When AuRb4O4 (I4/m, No. 87) is calculated with HSE06 hybrid DFT, the calculated band gap is 1.0 eV.